DFT results

[r2SCAN] CuPb3Y5 (space group No. 193): mean Bader charge (Y) = 1.51 e, mean Bader charge (Cu) = -1.33 e, mean Bader charge (Pb) = -2.08 e
[r2SCAN] Rb2Th(BO3)2 (space group R-3m): mean Bader charge (Rb) = 0.86 e, mean Bader charge (Th) = 2.83 e, mean Bader charge (B) = 2.41 e, mean Bader charge (O) = -1.56 e
[r2SCAN] Ce2Li3NaSe6 (space group No. 12): mean Bader charge (Na) = 0.85 e, mean Bader charge (Li) = 0.91 e, mean Bader charge (Ce) = 1.84 e, mean Bader charge (Se) = -1.21 e
[r2SCAN+rVV10] La2MgCoTe (space group P4/mmm): mean Bader charge (La) = 1.11 e, mean Bader charge (Mg) = 1.37 e, mean Bader charge (Co) = -2.11 e, mean Bader charge (Te) = -1.48 e